Task: estimate the r2SCAN result for BiNbO₄ (space group Cc, No. 9).
Answer: r2SCAN electronic dielectric constant 4.40

Task: estimate the r2SCAN result for CoRu₅ (space group P-6m2, No. 187).
Answer: spin-spiral energy gain over the lowest collinear state 0.0 meV per magnetic atom, twist rate of the spin spiral 0 ° per nm and deviation from collinearity of the nearest mutually rotated spins in the spin spiral 0.00 deg

Task: estimate the r2SCAN result for HgNiYZn₃ (space group R3m, No. 160).
Answer: magnetic moment per atom 0.00 μB/atom

Task: estimate the r²SCAN+U result for BaCoO₄Pt (space group P2₁/m, No. 11).
Answer: D_calc 7.43 g/cm3 and E_compound − E_competing phases 66 meV atom⁻¹